Computed values

compound & system & functional & remark & lower limit of the common logarithm of the Cu(100)-to-SiO$_{2}$ uptake-rate ratio at 250 °C & lower limit of the common logarithm of the Cu(100)-to-SiO$_{2}$ uptake-rate ratio at 350 °C & upper bound on log10 of the uptake-rate ratio, Cu(100) to SiO$_{2}$, at 250 °C & upper bound on log10 of the uptake-rate ratio, Cu(100) to SiO$_{2}$, at 350 °C \\
\hline
bare Cu(100) versus amorphous SiO2 with 4.1 OH per nm² & initial uptake of tricarbonyl(trimethylenemethane)ruthenium with no inhibitor, precursor at 10 Pa & transition-state theory on r²SCAN+rVV10 (no better than guessing on published processes) & this method missed its lab check on sticking probabilities; first steps on ideal surfaces, not a film's selectivity; one patch of a glass that a learned potential made; the limits are for a further step that takes 1 s or no time; the reference surface relaxed to a lower form; the slab has a lower form; this approach missed its lab check on selectivity; uptake on Cu(100) may be too high & 7.3 & 6.8 & 8.8 & 10.1 \\